{"formula": "monoclinic AlGa₂In₂As₅", "sg": "No. 8", "xc": "DFT (PBEsol)", "remark": "doubtful: the gap is so narrow that the bands may be inverted", "mean electron mass [electron masses]": 0.02}
{"formula": "bcc Fe", "sg": "Im-3m", "case": "Mo substituting for Fe, 1 in 32", "xc": "SevenNet-l3i5 (machine-learned potential)", "substitution energy [eV]": 0.55}
{"formula": "tetragonal WGeSi", "sg": "No. 107", "xc": "PET-MAD-S 1.6 (machine-learned potential)", "volume [Å³ per atom]": 14.2}
{"formula": "(112̄0)-oriented hexagonal Nb₂CO surface", "sg": "No. 187", "case": "4.5 Å film", "xc": "DFT (PBE)", "density of states within about 0.2 eV of the Fermi level [states/eV per atom]": 0.872}
{"formula": "RuS2", "sg": "Pnnm", "case": "Mn substituting for Ru, 1 in 8", "xc": "r2SCAN meta-GGA", "net spin moment of the cell [μB]": 1, "largest spin moment on one atom [μB]": 1.220}
{"formula": "hexagonal MoSiC₂", "sg": "No. 186", "xc": "DFT (PBE)", "density of states within about 0.2 eV of the Fermi level [states/eV per atom]": 0.353, "shear modulus (Hill average) [GPa]": 101.3, "Young's modulus (Hill average) [GPa]": 262.0, "elastic constant C11 [GPa]": 362.7, "elastic constant C12 [GPa]": 147.4, "elastic constant C13 [GPa]": 113.3}
{"formula": "CdZrN2", "sg": "R-3m", "case": "(10-10) surface, 3.8 Å film", "xc": "PET-MAD-S 1.6 (machine-learned potential)", "surface energy [J/m²]": 1.62}
{"formula": "orthorhombic TiZrHf₂N₄", "sg": "No. 65", "case": "O on the N site (O_N) (next to 4 Hf, 1 Ti and 1 Zr), 6.25% O", "xc": "DFT (PBEsol)", "lattice constant a [Å]": 6.281, "lattice constant b [Å]": 8.890, "lattice constant c [Å]": 3.145, "mean distance from the doped site to its 6 nearest neighbours [Å]": 2.286, "change in volume per atom [%]": 0.038}